Computed values

At the LAK on r2SCAN geometries level, an O atom (bonded to 1 In, 1 Ga and 1 Zn; to 2 Ga and 1 Zn without the defect; 1.90 Å from the defect) at an O vacancy (charge +2; the missing O was bonded to 1 In, 1 Ga and 2 Zn; nearest metals Zn at 2.1 Å, In at 2.2 Å, Zn at 2.3 Å, Ga at 2.6 Å and Ga at 3.6 Å) in amorphous InGaZnO4 quenched at 3 K/ps (remark: such values missed their lab check; a learned potential made the glass; includes a lasting rearrangement of the glass) shows a ¹⁷O NMR quadrupolar coupling parameter C_Q of 5.50 MHz.
According to r2SCAN molecular dynamics, one impact of a neutral 50 eV Ar atom on a-SiO2 surface at a free OH coverage of 1.4 per nm² (incident at 30° from the normal, on a line that passes 1.84 Å from O 1.0 Å below the top and 1.53 Å from O 2.8 Å below the top, slab at 0 K, depths below the host's highest atom, negative above it) (remark: one trajectory, not a mean; a learned potential made the glass) has an instantaneous projectile kinetic energy (t = 0.8 fs) of 50.01 eV, an instantaneous projectile kinetic energy (t = 5 fs) of 49.91 eV, an instantaneous projectile kinetic energy (t = 9.2 fs) of 49.35 eV, an instantaneous projectile kinetic energy (t = 13.4 fs) of 47.87 eV, an instantaneous projectile kinetic energy (t = 17.7 fs) of 46.66 eV and an instantaneous projectile kinetic energy (t = 22.1 fs) of 46.81 eV.